## NbMn2Pt9 (P4/mmm)
r2SCAN results
incompressibility: 239 GPa

## CoGa2Ir (P4/mmm, #123)
r2SCAN results
average volume per atom: 12.8 Å³/atom

## Er3Ni6Ga2 (Im-3m)
r2SCAN results
absolute value of the nuclear quadrupole coupling constant of gallium: 21.6 MHz
highest-frequency Ga NQR line: 10.8 MHz

## Ag2MnSb2S6 (C2/m)
r2SCAN results
remark: metallic, and in good metals electrons carry most of the heat
bulk-to-shear modulus ratio: 2.40
longitudinal wave velocity: 4.19 km/s
shear-wave speed c_s: 2.17 km/s
average acoustic velocity: 2.42 km/s
characteristic Debye temperature Θ: 261 K
κ_ph,min: 0.62 W/m-K

## CuH3IO6·H2O (P212121)
r2SCAN+rVV10 results
effective mass of holes in the a direction: 19 m_0
hole effective mass along [010]: 41 m_0

## Cu6SiZn5 (Cmmm, #65)
r2SCAN results
Si-site V_zz: -0.23 ×10²¹ V/m²
η_Q(Si): 0.25

## HoRuGa3 (Pm-3m)
r2SCAN results
optical absorption per unit volume of a small spherical particle in water between 400 and 700 nm: 13 μm²/μm³
optical absorption per unit volume of a small spherical particle in water between 700 and 1350 nm: 4.6 μm²/μm³

## Mg8Ni (I4/mmm, #139)
r2SCAN results
Drude plasma frequency: 5.66 eV
rms electron group velocity at E_F: 8.43 ×10⁵ m/s
product of electrical resistivity ρ and carrier mean free path λ: 14.3 ×10⁻¹⁶ Ω m²
plasma frequency along the direction where it is lowest: 5.50 eV
largest principal value of ω_p: 5.74 eV
electrical resistivity times electron mean free path (ρ·λ) for transport along the best axis: 14.1 ×10⁻¹⁶ Ω m²

## MnZnSb (P21/m), 121Sb Mössbauer spectrum
r2SCAN results
Sb Mössbauer shift δ (w.r.t. InSb): 0.31 mm/s
e²qQ for Sb: 4.17 mm/s
Sb-site V_zz: -9.51 ×10²¹ V/m²
η_Q(Sb): 0.83

## IrMg4 (I4/m, #87)
r2SCAN results
Ir 5d PDOS per atom integrated over occupied states: 8.7
centre of gravity of the occupied Ir 5d states with respect to the Fermi energy: -2.24 eV

## Ag2InTeSe4 (I-4m2)
r2SCAN results
optical absorption per unit volume of a small spherical particle in water between 400 and 700 nm: 21 μm²/μm³
optical absorption per unit volume of a small spherical particle in water between 700 and 1350 nm: 5.5 μm²/μm³

## Au2GeY (Cmcm, #63)
r2SCAN results
position of the reflectivity dip: 410 nm
reflectance R(λ_dip): 49 %